compound & symmetry & method & ΔEf [eV atom⁻¹] \\
\hline
CsTh2Te2S & P-3m1, no. 164 & r2SCAN & -1.65 \\
LiBC & P-6m2, no. 187 & r2SCAN & -0.43 \\